Computed values

formula, case, functional, remark, quadrupole coupling C_Q of ¹⁷O [MHz], field-gradient asymmetry η
non-crystalline InGaZnO4 formed by cooling at 3 kelvin per picosecond, "O atom (bonded to 2 In and 1 Zn; to 2 In, 1 Ga and 1 Zn without the defect; 2.65 Å from the defect) at an O vacancy (charge 0; the missing O was bonded to 2 In, 1 Ga and 1 Zn; nearest metals Zn at 1.5 Å, In at 1.9 Å, Ga at 2.1 Å, In at 3.0 Å and Ga at 3.6 Å)", r²SCAN, "such values missed their lab check; a learned potential made the glass; includes a lasting rearrangement of the glass; the sign means little, as η is near 1", 2.94, 0.95